First-principles data

At the DD-PBE0 on HSE06 geometries level, a Mo substitutional on Ge in rutile GeO2 (charge 0, spin 1, about D2h symmetry, nucleus: Ge with 6 O at 1.86 to 1.92 Å, 2.92 Å from the atom with the most spin, mean of 2 alike) shows a ⁷³Ge quadrupolar coupling constant of -22.3 MHz and an atomic spin population (Voronoi partitioning) of 0.013 electrons.